WCl$_{6}$ on bare alpha-Al$_{2}$O$_{3}$(0001), molecularly adsorbed at 0.73 per nm²
functional: r2SCAN+rVV10
remark: at best metastable, as a reacted form is lower in r2SCAN+rVV10
d$_{min}$(Cl_ads-Al_surf): 2.34 Å
largest W-Cl bond length change upon adsorption: 0.173 Å

atomic Cl adsorbed on Al/Rh-terminated RhAl(110)
functional: rev-vdW-DF2
d$_{min}$(Cl–Al), adsorbate Cl to surface Al: 2.34 Å
d$_{min}$(Cl–Rh), adsorbate Cl to surface Rh: 2.63 Å